Computed values

Calculations on As2Te2S in R-3m (scheme: MBD, parts: layers) with HSE06+MBD (on r²SCAN+D4's structures) yield an interlayer binding energy at the HSE06+MBD level of 14.0 meV/Å^2.